Computed values

compound  space group  system  method  remark  result  experiment
MgLa4N  P-1  C substituting for N, 1 in 6  DFT-r2SCAN  -  mean density of states in a window of roughly ±0.4 eV centred on EF 0.999 states/eV per atom  -
K2NiF4-type K2CoF4  I4/mmm  (001) surface, 6.5 Å film  DFT (LDA)  -  surface energy σ 0.34 J m-2  -
LaGe2TaO8  I-4  -  HISS  -  calculated widest band gap in the vicinity of the Fermi level 5.673 eV; calculated energy of the lowest unoccupied state relative to the highest occupied state 5.673 eV  -
La5Ga2  C2/c  (001) surface, 13.0 Å film  mBEEF  -  mean density of states in a window of roughly ±0.2 eV centred on EF 1.190 states/eV per atom  -
triclinic Cu3Ag3P2S8  P1  Zn incorporated on the Cu sublattice (site 2 of 3), sublattice concentration 1/6  DFT-PBEsol  -  substitution energy E_sub 0.44 eV  -
monoclinic BiCd2Ag3O6  C2/m  -  MACE-MPA-0 (machine-learned potential)  -  E_f -0.83 eV atom⁻¹  -
Ba2SeTe  Pmmn  -  DFT-PBEsol  -  Voigt–Reuss–Hill shear modulus 20.04 GPa; VRH Young's modulus 50.63 GPa; Poisson's ratio from the Hill-averaged bulk and shear moduli 0.263; isotropic aggregate VP 3.465 km/s; isotropic aggregate VS 1.964 km/s; θD from the mean sound velocity 192.6 K  -
α-PbCl2-type MnF2(001) surface  -  10.3 Å thick  DFT-HSE06  not the ground state; doubtful: the cells may differ in a second way, such as a distortion that only some of them made, so their differences needn't come from the stated change  calculated E_gap 4.31 eV  bulk MnF2 (rutile, P42/mnm): band gap = 9.0 eV
orthorhombic AuRuNb(100) surface  Cmcm  9.2 Å thick  vdW-DF  doubtful: it includes the strain energy of another functional's geometry  surface energy σ 2.00 J m-2  -
TaW3GeSi7  P4mm  -  BEEF-vdW  -  mean density of states in a window of roughly ±0.4 eV centred on EF 0.237 states/eV per atom  -
monoclinic ordered HfS1.5Te0.5  C2/m  isolated sheet, 3-layer stack  HSE06+D3  -  average nearest-neighbor distance 2.583 Å; vertical height h between the lowest and highest atoms 15.96 Å; mean interlayer distance 6.341 Å  -
orthorhombic InZr5(010) surface  Cmmm  13.6 Å thick  DFT-PBEsol  -  work function Φ 4.01 eV  -